Calculated properties

r2SCAN gives Hf2Zn2Ga (space group C2/m) an electrons per atom (filled shells, Hf 5d) of 3.3, a band centre from the Fermi level (filled shells, Hf 5d) of -1.84 eV, an electrons per atom (filled shells, Zn 3d) of 9.9, a band centre from the Fermi level (filled shells, Zn 3d) of -7.50 eV, an electrons per atom (filled shells, Ga 4s) of 1.3 and a band centre from the Fermi level (filled shells, Ga 4s) of -7.14 eV.
r2SCAN+U+rVV10 gives GaVI4 (space group P2/m) an electrons per atom (filled shells, Ga 4s) of 1.6, a band centre from the Fermi level (filled shells, Ga 4s) of -5.05 eV, an electrons per atom (filled shells, Ga 4p) of 1.5, an electrons per atom (filled shells, V 3d) of 3.7, a band centre from the Fermi level (filled shells, V 3d) of -1.87 eV and an electrons per atom (filled shells, I 5p) of 5.2.
r2SCAN gives Sr3MgIn2 (space group Cmmm) an electrons per atom (filled shells, In 5s) of 1.7, a band centre from the Fermi level (filled shells, In 5s) of -5.09 eV, an electrons per atom (filled shells, In 5p) of 3.0 and a band centre from the Fermi level (filled shells, In 5p) of -1.09 eV.
r2SCAN gives La2TiIr3P4 (space group P-4m2) an electrons per atom (filled shells, Ir 5d) of 8.0, a band centre from the Fermi level (filled shells, Ir 5d) of -3.42 eV, an electrons per atom (filled shells, P 3p) of 3.5 and a band centre from the Fermi level (filled shells, P 3p) of -4.67 eV.
r2SCAN predicts that ordered Hf0.875Ti0.125O2 (space group P1) has an electrons per atom (filled shells, Hf 5d) of 1.6, a band centre from the valence band top (filled shells, Hf 5d) of -3.47 eV, an electrons per atom (filled shells, Ti 3d) of 1.9, a band centre from the valence band top (filled shells, Ti 3d) of -3.01 eV, an electrons per atom (filled shells, O 2p) of 4.9 and a band centre from the valence band top (filled shells, O 2p) of -2.43 eV.
r2SCAN gives CaRuRhGe2 (space group I-4m2) an electrons per atom (filled shells, Ge 4p) of 2.9 and a band centre from the Fermi level (filled shells, Ge 4p) of -3.47 eV.
r2SCAN gives MgCu2Ga4 (space group C2/m) an electrons per atom (filled shells, Cu 3d) of 9.7, a band centre from the Fermi level (filled shells, Cu 3d) of -3.56 eV, an electrons per atom (filled shells, Ga 4s) of 1.2, a band centre from the Fermi level (filled shells, Ga 4s) of -6.70 eV, an electrons per atom (filled shells, Ga 4p) of 2.5 and a band centre from the Fermi level (filled shells, Ga 4p) of -4.02 eV.
r2SCAN predicts that SrTe3O8 (space group P42/m) has an electrons per atom (filled shells, Te 5s) of 1.2, a band centre from the valence band top (filled shells, Te 5s) of -8.80 eV, an electrons per atom (filled shells, Te 5p) of 1.6, a band centre from the valence band top (filled shells, Te 5p) of -4.86 eV, an electrons per atom (filled shells, O 2p) of 5.0 and a band centre from the valence band top (filled shells, O 2p) of -2.82 eV.